With HISS, we obtain for an O vacancy with added S near the interface of amorphous Al2O3 on amorphous InGaZnO4 (0.6 Å into the amorphous Al2O3 from interface 1) (remark: one site in one model; a metastable level in HSE06; includes a wider rearrangement of the stack; its depth differs with its charge; the same calculation in HSE06 missed its lab check) a transition level above valence band of amorphous InGaZnO4 (+5/+4) of 1.08 eV. Calculations on an O vacancy with added N near the interface of amorphous SiO2 on amorphous InGaZnO4 (model 2) (0.5 Å into the amorphous SiO2 from interface 2) with TASK (remark: one site in one model; one charge is only metastable; the passivant doesn't stay bonded at the defect; includes a wider rearrangement of the stack; an unsure charge correction; the same calculation in HSE06 missed its lab check) yield a transition level above valence band of amorphous InGaZnO4 (+5/+4) of -0.37 eV. Calculations on a Ga vacancy with extra H near the interface of a-HfO2 deposited on a-InGaZnO4 (in the amorphous InGaZnO4, 1.0 Å away from interface 1) with TASK (remark: one site in one model; the glass itself may hold the carrier; includes a wider rearrangement of the stack; an unsure charge correction; a broken-symmetry spin state; its depth differs with its charge; the same calculation in HSE06 missed its lab check) yield a transition level above valence band of amorphous InGaZnO4 (+4/+1) of 0.38 eV.